First-principles data

N12-SX gives D019 Mg3Y a density of states within about 0.2 eV of the Fermi energy of 0.575 states/eV per atom.
DFT (r2SCAN) predicts that Ga2LaY [No. 123] has a density of states within about 0.2 eV of the Fermi energy of 0.490 states/eV per atom, an average band velocity magnitude at E_F of 4.634 10⁵ m/s, a directionally averaged bare plasma frequency of 3.864 eV, an intraband plasma energy for polarisation parallel to the basal plane of 4.221 eV, an intraband plasma frequency ω_p (E ∥ c) of 3.028 eV and a directionally averaged resistivity–mean free path product of 19.89 10⁻¹⁶ Ω m².
DFT-PBEsol predicts that Ga5HfY2 [No. 107] has a density of states within about 0.2 eV of the Fermi energy of 0.490 states/eV per atom, a G_Hill of 37.08 GPa, an E_Hill of 97.47 GPa, a C11 of 140.8 GPa, a C12 of 60.78 GPa and a C13 of 58.12 GPa.
hybrid DFT (HSE06) predicts that LaOsH6 [R-3m] (on the lattice of ThOsH6) has a density of states within about 0.2 eV of the Fermi energy of 0.015 states/eV per atom.
HSEsol predicts that AuPd4 [No. 71] (+1% biaxial strain in the (010) plane) has a density of states within about 0.2 eV of the Fermi energy of 0.892 states/eV per atom, an energy difference ΔE with respect to the unstrained lattice of 0.673 meV atom⁻¹ and an average in-plane normal stress (+ tensile, − compressive) of 0.917 GPa.
r²SCAN+D4 predicts that AsTe2 [No. 12] has a density of states within about 0.2 eV of the Fermi energy of 0.357 states/eV per atom.
hybrid DFT (HSE06) gives Al4NiPtRh2 [No. 166] (+3% shear strain between [1-100] and [0001]) a density of states within about 0.2 eV of the Fermi energy of 0.325 states/eV per atom, an energy difference ΔE with respect to the unstrained lattice of -3.996 meV atom⁻¹ and a stress in shear of -1.892 GPa.
r²SCAN+SOC gives EuMn2As2 [P-3m1] (remark: not the ground state) a density of states within about 0.2 eV of the Fermi energy of 0.988 states/eV per atom, a largest local magnetic moment (spin contribution) of 6.394 μB and a maximum magnitude of the site-projected orbital moment of 0.340 μB.
hybrid DFT (HSE06) predicts that ScCo4Zn [F-43m] (+3% uniaxial strain along [111]) has a density of states within about 0.2 eV of the Fermi energy of 0.372 states/eV per atom, a near-E_F spin polarization of 16.47 %, a largest local magnetic moment (spin contribution) of 1.988 μB, an energy difference ΔE with respect to the unstrained lattice of 5.445 meV atom⁻¹ and a uniaxial stress (tension positive) of 4.205 GPa.
hybrid DFT (HSE06) gives Au2RhTa [No. 123] a density of states within about 0.2 eV of the Fermi energy of 0.762 states/eV per atom and an average band velocity magnitude at E_F of 4.147 10⁵ m/s.
DFT (r2SCAN) predicts that rock-salt HfC [Fm-3m] has a density of states within about 0.2 eV of the Fermi energy of 0.121 states/eV per atom.
MS2 gives NbSe [No. 187] (on the lattice of NbS) a density of states within about 0.2 eV of the Fermi energy of 0.543 states/eV per atom and an average band velocity magnitude at E_F of 6.012 10⁵ m/s.
DFT-PBEsol predicts that CoLaZn [No. 187] (on the lattice of LaIrZn) has a density of states within about 0.2 eV of the Fermi energy of 0.891 states/eV per atom, an average band velocity magnitude at E_F of 2.750 10⁵ m/s and a largest local magnetic moment (spin contribution) of 0.000 μB.
hybrid DFT (HSE06) gives IrTi5 [No. 65] a density of states within about 0.2 eV of the Fermi energy of 0.808 states/eV per atom.
hybrid DFT (HSE06) predicts that CSn7 [No. 25] has a density of states within about 0.2 eV of the Fermi energy of 0.091 states/eV per atom.
MS-B86bl predicts that As2BaPdZn [No. 119] has a density of states within about 0.2 eV of the Fermi energy of 0.481 states/eV per atom.